Computed values

| formula | space group | system | method | remark | result |
|---|---|---|---|---|---|
| Pd3NiSi2 | P-4m2 | - | hybrid DFT (HSE06) | - | enthalpy of formation -0.62 eV per atom |
| NiB4 | R-3m | (0001)-plane biaxial strain: +2%, cell clamped out of plane | hybrid DFT (HSE06) | without LO-TO splitting | ω_max(Γ) 959 1/cm |
| ZnRhF6 | R-3 | +0.8% (0001) biaxial strain | DFT (r2SCAN) | without LO-TO splitting | ω_max(Γ) 613 1/cm |
| B4N2AsP | Pm | - | hybrid DFT (HSE06) | doubtful: the cell and its end members may not have kept one structure | ΔH_mix relative to B2NP (Pmn21) and B2NAs (Pmn21) 7.277 meV atom⁻¹ |